DFT results

With PBEsol, we obtain for ordered ZnSe0.75Te0.25 (Cm, monoclinic) a me* of 0.09 m_0.

With r2SCAN, we obtain for PbVO3 (P4mm, tetragonal) (+2.25% biaxial strain in the (001) plane) (remark: doubtful) a me* of 2.87 m_0.

With PBE, we obtain for ordered Ge1.5Si1.5N4 (C2, monoclinic) (+3% biaxial strain in the (001) plane) a me* of 0.33 m_0.

With PBEsol, we obtain for ordered Cd0.2Zn0.8Se (R3m, rhombohedral) (-1.5% biaxial strain in the (0001) plane, other dimensions held) a me* of 0.09 m_0.

With PBE, we obtain for Mg3CdHgSSe4 (Pm) (-1.2% biaxial strain in the (001) plane) a me* of 0.12 m_0.

Calculations on CsTlTiF6 (P3m1, trigonal) (-3% uniaxial strain along [11-20]) with revTPSS (remark: doubtful) yield a me* of 7.18 m_0.

Calculations on Cd4Zn2SSe5 (P3m1) (-1% biaxial strain in the (0001) plane) with PBEsol yield a me* of 0.07 m_0.

With mBJ, we obtain for LiLaW2O8 (I-4, tetragonal) (remark: doubtful) a me* of 3.62 m_0.

Calculations on 3R-WS2 (R3m, rhombohedral) with LDA yield a me* of 0.51 m_0.

Calculations on Mg2CdZnO4 (R-3m) with mBJ yield a me* of 0.42 m_0.

With LDA, we obtain for LuBiAl2O6 (P4/mmm, tetragonal) a me* of 0.33 m_0.

Calculations on Ga6As3PSb2 (P1, triclinic) with PBEsol (remark: doubtful: the gap is so narrow that the bands may be inverted) yield a me* of 0.02 m_0.